- magnesium- and hafnium-codoped wurtzite GaN, with 16.7% and 16.7% of cation sites occupied, respectively, fully relaxed, single Ga32Mg8Hf8N48 SQS: r2SCAN+rVV10 mean Born effective charge of Ga, ⊥ c 2.69 e, mean Born effective charge of gallium parallel to the c axis 2.80 e, mean Born effective charge of Mg, ⊥ c 1.88 e, mean Born effective charge of magnesium parallel to the c axis 2.04 e, mean Born effective charge of Hf, ⊥ c 3.51 e, mean Born effective charge of hafnium parallel to the c axis 3.97 e
- P21/c Hf0.5Zr0.5O2 with 6.25% of the cations replaced by Ga, charge-balanced by O vacancies at 1.56% site concentration, coherent with the (111) plane of the polar phase at -2% biaxial strain, in its own most stable orientation, one SQS supercell (Hf15Zr15Ga2O63): r2SCAN+rVV10 (remark: the monoclinic phase is strongly distorted) mean Born dynamical charge of Ga 3.42 e, mean Born dynamical charge of Hf 5.16 e, mean Born dynamical charge of Zr 5.26 e, mean Born dynamical charge of O -2.59 e
- magnesium- and silicon-codoped wurtzite GaN, with 8.33% and 8.33% of cation sites occupied, respectively, (0001) film, 0% biaxial strain, one Ga40Mg4Si4N48 SQS: r2SCAN+rVV10 mean Born effective charge of Ga, ⊥ c 2.63 e, mean Born effective charge of gallium parallel to the c axis 2.77 e, mean Born effective charge of Mg, ⊥ c 1.85 e, mean Born effective charge of magnesium parallel to the c axis 1.98 e, mean Born effective charge of Si, ⊥ c 3.18 e, mean Born effective charge of silicon parallel to the c axis 3.19 e
- calcium- and hafnium-codoped wurtzite GaN, with 4.17% and 4.17% of cation sites occupied, respectively, fully relaxed, single Ga44Ca2Hf2N48 SQS: r2SCAN+rVV10 mean Born effective charge of Ga, ⊥ c 2.65 e, mean Born effective charge of gallium parallel to the c axis 2.79 e, mean Born effective charge of Ca, ⊥ c 2.17 e, mean Born effective charge of calcium parallel to the c axis 2.30 e, mean Born effective charge of Hf, ⊥ c 3.43 e, mean Born effective charge of hafnium parallel to the c axis 4.00 e
- wz-GaN with a cation-site Sc concentration of 33.3%, (0001) film, -2% biaxial strain, one Ga32Sc16N48 SQS: r2SCAN+rVV10 mean Born effective charge of Ga, ⊥ c 2.68 e, mean Born effective charge of gallium parallel to the c axis 2.80 e, mean Born effective charge of Sc, ⊥ c 3.07 e, mean Born effective charge of scandium parallel to the c axis 3.21 e, mean Born effective charge of N, ⊥ c -2.81 e, mean Born effective charge of nitrogen parallel to the c axis -2.94 e
- zinc- and titanium-codoped wurtzite GaN, with 8.33% and 8.33% of cation sites occupied, respectively, fully relaxed, single Ga40Zn4Ti4N48 SQS: r2SCAN+rVV10 mean Born effective charge of Ga, ⊥ c 2.69 e, mean Born effective charge of gallium parallel to the c axis 2.82 e, mean Born effective charge of Zn, ⊥ c 1.89 e, mean Born effective charge of zinc parallel to the c axis 2.14 e, mean Born effective charge of Ti, ⊥ c 3.47 e, mean Born effective charge of titanium parallel to the c axis 4.05 e
- wurtzite GaN with La on 8.33% of the cation sites, (0001) film at -3% biaxial strain, one quasi-random Ga44La4N48 cell: r2SCAN+rVV10 mean Born effective charge of Ga, ⊥ c 2.63 e, mean Born effective charge of gallium parallel to the c axis 2.80 e, mean Born effective charge of La, ⊥ c 3.91 e, mean Born effective charge of lanthanum parallel to the c axis 4.15 e, mean Born effective charge of N, ⊥ c -2.73 e, mean Born effective charge of nitrogen parallel to the c axis -2.92 e
- wurtzite GaN with Mg on 16.7% of the cation sites and Ti on 16.7% of the cation sites, stress-free, one quasi-random Ga32Mg8Ti8N48 cell: r2SCAN+rVV10 mean Born effective charge of Ga, ⊥ c 2.73 e, mean Born effective charge of gallium parallel to the c axis 2.84 e, mean Born effective charge of Mg, ⊥ c 1.91 e, mean Born effective charge of magnesium parallel to the c axis 2.08 e, mean Born effective charge of Ti, ⊥ c 3.51 e, mean Born effective charge of titanium parallel to the c axis 3.79 e
- wurtzite GaN with Lu on 16.7% of the cation sites, (0001) film at 0% biaxial strain, one quasi-random Ga40Lu8N48 cell: r2SCAN+rVV10 mean Born effective charge of Ga, ⊥ c 2.67 e, mean Born effective charge of gallium parallel to the c axis 2.78 e, mean Born effective charge of Lu, ⊥ c 2.84 e, mean Born effective charge of lutetium parallel to the c axis 3.19 e, mean Born effective charge of N, ⊥ c -2.70 e, mean Born effective charge of nitrogen parallel to the c axis -2.85 e
- wz-Ga0.75Sc0.25N with a cation-site B concentration of 8.33%, fully relaxed, single Ga32Sc12B4N48 SQS: r2SCAN+rVV10 mean Born effective charge of Ga, ⊥ c 2.69 e, mean Born effective charge of gallium parallel to the c axis 2.80 e, mean Born effective charge of B, ⊥ c 2.09 e, mean Born effective charge of boron parallel to the c axis 2.79 e, mean Born effective charge of Sc, ⊥ c 3.10 e, mean Born effective charge of scandium parallel to the c axis 3.32 e
- magnesium- and germanium-codoped wurtzite GaN, with 4.17% and 4.17% of cation sites occupied, respectively, fully relaxed, single Ga44Mg2Ge2N48 SQS: r2SCAN+rVV10 mean Born effective charge of Ga, ⊥ c 2.64 e, mean Born effective charge of gallium parallel to the c axis 2.77 e, mean Born effective charge of Mg, ⊥ c 1.86 e, mean Born effective charge of magnesium parallel to the c axis 1.98 e, mean Born effective charge of Ge, ⊥ c 3.07 e, mean Born effective charge of germanium parallel to the c axis 3.18 e
- magnesium- and silicon-codoped wurtzite GaN, with 8.33% and 8.33% of cation sites occupied, respectively, fully relaxed, single Ga40Mg4Si4N48 SQS: r2SCAN+rVV10 mean Born effective charge of Ga, ⊥ c 2.63 e, mean Born effective charge of gallium parallel to the c axis 2.77 e, mean Born effective charge of Mg, ⊥ c 1.85 e, mean Born effective charge of magnesium parallel to the c axis 1.98 e, mean Born effective charge of Si, ⊥ c 3.18 e, mean Born effective charge of silicon parallel to the c axis 3.19 e
- zinc- and zirconium-codoped wurtzite GaN, with 16.7% and 16.7% of cation sites occupied, respectively, (0001) film, -2% biaxial strain, one Ga32Zn8Zr8N48 SQS: r2SCAN+rVV10 mean Born effective charge of Ga, ⊥ c 2.70 e, mean Born effective charge of gallium parallel to the c axis 2.82 e, mean Born effective charge of Zn, ⊥ c 1.86 e, mean Born effective charge of zinc parallel to the c axis 2.03 e, mean Born effective charge of Zr, ⊥ c 3.98 e, mean Born effective charge of zirconium parallel to the c axis 4.25 e
- calcium- and tantalum-codoped wurtzite GaN, with 33.3% and 16.7% of cation sites occupied, respectively, fully relaxed, single Ga24Ca16Ta8N48 SQS: r2SCAN+rVV10 mean Born effective charge of Ga, ⊥ c 2.78 e, mean Born effective charge of gallium parallel to the c axis 2.77 e, mean Born effective charge of Ta, ⊥ c 3.92 e, mean Born effective charge of tantalum parallel to the c axis 3.87 e, mean Born effective charge of Ca, ⊥ c 2.17 e, mean Born effective charge of calcium parallel to the c axis 2.32 e
- wz-Ga0.75Sc0.25N with a cation-site Gd concentration of 16.7%, fully relaxed, single Ga28Sc12Gd8N48 SQS: r2SCAN+rVV10 mean Born effective charge of Ga, ⊥ c 2.75 e, mean Born effective charge of gallium parallel to the c axis 2.81 e, mean Born effective charge of Gd, ⊥ c 3.21 e, mean Born effective charge of gadolinium parallel to the c axis 3.49 e, mean Born effective charge of Sc, ⊥ c 3.06 e, mean Born effective charge of scandium parallel to the c axis 3.38 e
- wz-GaN with a cation-site Nd concentration of 25%, fully relaxed, single Ga36Nd12N48 SQS: r2SCAN+rVV10 mean Born effective charge of Ga, ⊥ c 2.73 e, mean Born effective charge of gallium parallel to the c axis 2.80 e, mean Born effective charge of Nd, ⊥ c 3.47 e, mean Born effective charge of neodymium parallel to the c axis 3.70 e, mean Born effective charge of N, ⊥ c -2.91 e, mean Born effective charge of nitrogen parallel to the c axis -3.02 e